Simulation summary

formula; symmetry; system; theory; calculated widest gap near the Fermi level [eV]; calculated gap between filled and empty levels [eV]; observed
ordered GaP0.8Sb0.2; I-4, no. 82; neutral O interstitial, 30-atom supercell; revM06; 3.336; 3.336; -
wurtzite InN; P63mc; Se substituting for In, 1 in 24; GGA-PBEsol; 0.262; 0.000; undoped InN (P63mc): band gap = 0.7 eV (300 K, direct)